cubic gallium(III) antimonide, Sn dopant on a Sb site (Sn_Sb), q = -1
functional: r²SCAN
displacement of Sn from the lattice site: 0.01 Å